First-principles data

tetragonal Ti9Zn2Al in P4/mmm, no. 123
functional: DFT (r2SCAN)
minimum Ti–Ti interatomic distance: 2.82 angstrom
closest Ti–Zn contact distance: 2.83 angstrom
closest Ti–Al contact distance: 2.85 angstrom

monoclinic LaAgZn11 in C2/m, no. 12
functional: DFT (r2SCAN)
real part of the dielectric function at 633 nm: -13
dielectric loss factor ε″ at 633 nm wavelength: 34

monoclinic Na2MnRh2Se6 in C2/m, no. 12
functional: DFT (r2SCAN)
electric field gradient (EFG) Vzz at sodium nuclei: -0.31 ×10²¹ V/m²
sodium electric field gradient (EFG) asymmetry parameter: 0.18
size of the Na NMR quadrupolar coupling CQ: 0.790 MHz
highest Na NQR frequency: 0.397 MHz
electric field gradient (EFG) Vzz at manganese nuclei: 1.80 ×10²¹ V/m²
manganese electric field gradient (EFG) asymmetry parameter: 0.93

hexagonal SrSO4 in P6422, no. 181
functional: DFT (r2SCAN)
energy above the convex hull: 21 meV atom⁻¹
cohesion energy: 5.09 eV/atom
ρ: 3.03 g/cc
experiment: SrSO4 (celestite, Pnma): density 4 g/cm³ (specific gravity)